- La$_{2}$MnSb$_{4}$ in #115: r2SCAN+rVV10 worst-axis resistivity scaling figure of merit ρ$_{0}$ × λ 184 ×10⁻¹⁶ Ω m², spin polarization P of the electric current -8 %
- nickel subsulfide in #155: r²SCAN worst-axis resistivity scaling figure of merit ρ$_{0}$ × λ 18.5 ×10⁻¹⁶ Ω m²
- Y3Pd3Ag2 in P63/mcm: r²SCAN worst-axis resistivity scaling figure of merit ρ$_{0}$ × λ 23.7 ×10⁻¹⁶ Ω m²
- BaSr$_{2}$LaPd in #123: r²SCAN worst-axis resistivity scaling figure of merit ρ$_{0}$ × λ 43.7 ×10⁻¹⁶ Ω m²
- PdMo$_{6}$Te$_{6}$ in #5: r2SCAN+rVV10 worst-axis resistivity scaling figure of merit ρ$_{0}$ × λ 123 ×10⁻¹⁶ Ω m²
- LaNb$_{2}$Ru$_{2}$ in #139: r²SCAN worst-axis resistivity scaling figure of merit ρ$_{0}$ × λ 17.3 ×10⁻¹⁶ Ω m²
- CaCoZn3 in Cmcm: r²SCAN worst-axis resistivity scaling figure of merit ρ$_{0}$ × λ 28.8 ×10⁻¹⁶ Ω m²
- Au$_{3}$InGa$_{7}$ in #167: r²SCAN worst-axis resistivity scaling figure of merit ρ$_{0}$ × λ 15.4 ×10⁻¹⁶ Ω m²
- LaMg4Zn2 in P42/mnm: r²SCAN worst-axis resistivity scaling figure of merit ρ$_{0}$ × λ 23.2 ×10⁻¹⁶ Ω m²
- BaRuAs in #129: r2SCAN+rVV10 worst-axis resistivity scaling figure of merit ρ$_{0}$ × λ 42.9 ×10⁻¹⁶ Ω m²
- HfNbMn in #74: r²SCAN worst-axis resistivity scaling figure of merit ρ$_{0}$ × λ 33.9 ×10⁻¹⁶ Ω m²
- Ca$_{3}$Au$_{2}$Ga$_{7}$ in #166: r²SCAN worst-axis resistivity scaling figure of merit ρ$_{0}$ × λ 20.9 ×10⁻¹⁶ Ω m²